First-principles data

PBE+U predicts that tetragonal CaHfO₈V₂ [No. 119] has a lattice parameter a of 7.064 Å and a c-axis length of 6.201 Å.
PBE+D3(BJ) predicts that monoclinic In₃Sb₃SeTe₈ [No. 8] ((001)-plane biaxial strain: +0.8%) has a lattice parameter a of 21.99 Å, a length of lattice vector b of 4.295 Å, a c-axis length of 10.95 Å, a crystal density of 6.577 g/cm^3, a nearest-neighbor distance averaged over all atoms of 2.937 Å and a shortest Se–X distance (X in the first shell) of 2.725 Å.
PBE gives trigonal MnReSb₂Yb [No. 156] (P = 1 GPa) a lattice parameter a of 3.953 Å, a c-axis length of 8.410 Å, a crystal density of 9.596 g/cm^3, a nearest-neighbor distance averaged over all atoms of 2.727 Å, a shortest Sb–X distance (X in the first shell) of 2.648 Å and a maximum first-shell Sb–neighbour separation r_max of 2.733 Å.
PBE gives tetragonal GeSiW [No. 107] ((001)-plane biaxial strain: -1%) a lattice parameter a of 3.254 Å, a c-axis length of 8.120 Å, a crystal density of 10.99 g/cm^3, a nearest-neighbor distance averaged over all atoms of 2.642 Å, a shortest Ge–X distance (X in the first shell) of 2.659 Å and a maximum first-shell Ge–neighbour separation r_max of 2.694 Å.